DFT results

Task: estimate the HSE06 hybrid DFT result for Ga_Al in sapphire (alumina) (charge +1, spin 1/2, about C1 symmetry, nucleus: Al with 6 O at 1.84 to 1.96 Å, 1.93 Å from the atom with the most spin) (remark: the isotropic part lacks core polarization).
Answer: a_iso(²⁷Al) -13.1 MHz and axial part b of the aluminum-27 hyperfine interaction (A∥ = A_iso + 2b) 0.82 MHz